DFT results

With r²SCAN+rVV10, we obtain for hexafluorobutadiene adsorbed on bare Pt(111) (molecular adsorbate, areal density 0.94 nm⁻²) a length of the shortest adsorbate-to-surface C-Pt bond of 2.02 Å, a largest C-C bond length change upon adsorption of 0.208 Å and a largest C-F bond length change upon adsorption of 0.048 Å.